DFT results

Q: What does r²SCAN give for HfRuIr6 [P4/mmm]?
A: The states at the Fermi level is 0.76 per eV per atom.

Q: What does r²SCAN give for Pt2IrRh4Fe [P2/m]?
A: The states at the Fermi level is 0.97 per eV per atom.

Task: estimate the r²SCAN result for CuPt2Nb [Pmmn].
Answer: states at the Fermi level 0.42 per eV per atom

Task: estimate the r²SCAN result for AlIn4Zn3Sr2 [P-4m2].
Answer: states at the Fermi level 0.33 per eV per atom

Task: estimate the r²SCAN result for SnPt4Mg3 [I4/mmm].
Answer: states at the Fermi level 0.24 per eV per atom

Task: estimate the r²SCAN result for CoLa2CaBa [P4/mmm].
Answer: states at the Fermi level 0.88 per eV per atom

Q: What does r²SCAN give for ZnMn4Hf5 [P4/mmm]?
A: The states at the Fermi level is 0.86 per eV per atom.

Task: estimate the r²SCAN result for Au2Pt7Y3 [R-3m].
Answer: states at the Fermi level 0.54 per eV per atom